Calculated properties

the ZrMnPt2 (100) surface in I4/mmm, tetragonal (12.0 Å film) was studied in HSE06, where its electronic density of states near the Fermi level (within about 0.2 eV) equals 0.405 states/eV per atom, its spin polarisation near the Fermi level equals -18.70 % and its maximum site-projected spin moment equals 4.696 μ_B.

ZrSnS2Te2 in Pm, monoclinic was studied in HSEsol, where its electronic density of states near the Fermi level (within about 0.2 eV) equals 0.218 states/eV per atom.

Within PBEsol, Y3Au2Ga in P4/mmm is found to have an electronic density of states near the Fermi level (within about 0.2 eV) of 0.604 states/eV per atom, a Voigt–Reuss–Hill shear modulus of 35.08 GPa, a Hill-averaged Young's modulus of 92.73 GPa, an elastic modulus C11 of 124.1 GPa, an elastic modulus C12 of 65.49 GPa and an elastic modulus C13 of 70.35 GPa.

A (100) film of ZrVSb (about 8 Å thick (on the ordered crystal's own axes)) was studied in HSE06, where its electronic density of states near the Fermi level (within about 0.2 eV) equals 0.432 states/eV per atom.

A 2D sheet of HfTa2Se6 in C2/m, monoclinic (1 layer) was studied in rVV10, where its electronic density of states near the Fermi level (within about 0.2 eV) equals 0.560 states/eV per atom.

Within PBEsol, the Sr2RuCuO6 (100) surface in I4/m, tetragonal (7.9 Å film) is found to have an electronic density of states near the Fermi level (within about 0.2 eV) of 0.389 states/eV per atom and a spin polarisation near the Fermi level of -1.77 %.

Within vdW-DF3-opt1, the Y2ScRh3 (010) surface in Cmmm, orthorhombic (14.1 Å film) (remark: doubtful) is found to have an electronic density of states near the Fermi level (within about 0.2 eV) of 0.610 states/eV per atom.

Within HSE06, the tantalum (001) surface in Im-3m, cubic (11.5 Å film) is found to have an electronic density of states near the Fermi level (within about 0.2 eV) of 0.721 states/eV per atom.

Within HSE06, the MgPtAgGa (110) surface in F-43m, cubic (11.1 Å film) is found to have an electronic density of states near the Fermi level (within about 0.2 eV) of 0.269 states/eV per atom.

Within r2SCAN+rVV10, the Ta2Ru3Al (101) surface in P4/mmm, tetragonal (11.8 Å film) is found to have an electronic density of states near the Fermi level (within about 0.2 eV) of 0.505 states/eV per atom.

the CrB-type YGe (100) surface (8.5 Å film) was studied in optPBE-vdW, where its electronic density of states near the Fermi level (within about 0.2 eV) equals 0.904 states/eV per atom.

the La3Bi2Se (10-10) surface in P-3m1, trigonal (7.8 Å film) was studied in PBEsol, where its electronic density of states near the Fermi level (within about 0.2 eV) equals 0.788 states/eV per atom.

the Bi2Pd (110) surface in Fm-3m, cubic (11.9 Å film) was studied in r2SCAN+SOC, where its electronic density of states near the Fermi level (within about 0.2 eV) equals 0.350 states/eV per atom.

Within HSE12+SOC, a 2D sheet of TiNbSe in P4/nmm, tetragonal (2 layers) is found to have an electronic density of states near the Fermi level (within about 0.2 eV) of 0.391 states/eV per atom.

the Ta4Nb5 (10-10) surface in P-3m1, trigonal (8.0 Å film) was studied in r²SCAN, where its electronic density of states near the Fermi level (within about 0.2 eV) equals 1.244 states/eV per atom.

Within r2SCAN+SOC, the Sc5HfN6 (010) surface in C2/m, monoclinic (9.5 Å film) is found to have an electronic density of states near the Fermi level (within about 0.2 eV) of 0.222 states/eV per atom.